- BaIn<sub>2</sub>O<sub>4</sub> (P2<sub>1</sub>/m), v<sub>Ba</sub>: r2SCAN with HSE06 band edges E(-1/-2) - E<sub>VBM</sub> 1.12 eV, E<sub>CBM</sub> - E(-1/-2) 2.58 eV
- c-Si, v<sub>Si</sub>: r2SCAN meta-GGA (remark: the host may rearrange around v_Si(-2)) E(-1/-2) - E<sub>VBM</sub> 0.79 eV
- orthorhombic Mo<sub>3</sub>O<sub>12</sub>Sc<sub>2</sub>, Mo<sub>Sc</sub>: r2SCAN with HSE06 band edges (remark: further charges may be stable) E(+3/+2) - E<sub>VBM</sub> 1.85 eV, E<sub>CBM</sub> - E(+3/+2) 3.30 eV, E(+2/+1) - E<sub>VBM</sub> 2.47 eV, E<sub>CBM</sub> - E(+2/+1) 2.67 eV, E(+1/0) - E<sub>VBM</sub> 3.17 eV, E<sub>CBM</sub> - E(+1/0) 1.97 eV
- zinc-blende SeZn, Fe<sub>Zn</sub>: r2SCAN with HSE06 band edges E(+1/0) - E<sub>VBM</sub> 0.76 eV, E<sub>CBM</sub> - E(+1/0) 1.66 eV, E(0/-1) - E<sub>VBM</sub> 2.37 eV, E<sub>CBM</sub> - E(0/-1) 0.04 eV; vs lab value: SeZn (F-43m): defect level above the valence band = 1.25 eV (for Fe, single donor (0/+)), defect level above the valence band = 1.25 eV (for Fe, donor (0/+), substitutional on cation site)
- BaO<sub>10</sub>Sc<sub>2</sub>Si<sub>3</sub> (P2<sub>1</sub>/m), v<sub>O</sub>, site 4f at 0.46 0.14 0.17: DD-RSH-CAM (remark: further charges may be stable) E(+2/0) - E<sub>VBM</sub> 5.22 eV, E<sub>CBM</sub> - E(+2/0) 3.55 eV
- Ba<sub>2</sub>O<sub>8</sub>Si<sub>3</sub> (P2<sub>1</sub>), Ba<sub>i</sub>: r2SCAN with HSE06 band edges (remark: further charges may be stable) E(+2/0) - E<sub>VBM</sub> 4.76 eV, E<sub>CBM</sub> - E(+2/0) 1.53 eV
- zinc-blende GaSb, v<sub>Sb</sub>: r2SCAN meta-GGA (remark: v_Sb(-1) can rearrange into a lower defect; v_Sb can rearrange into a lower defect) E(+1/-1) - E<sub>VBM</sub> 0.19 eV
- Er<sub>2</sub>HfS<sub>5</sub> (Pnma), Nb<sub>Hf</sub>: DD-RSH-CAM (remark: 4f levels left out) E(+1/0) - E<sub>VBM</sub> 1.18 eV, E<sub>CBM</sub> - E(+1/0) 0.99 eV, E(0/-1) - E<sub>VBM</sub> 1.73 eV, E<sub>CBM</sub> - E(0/-1) 0.44 eV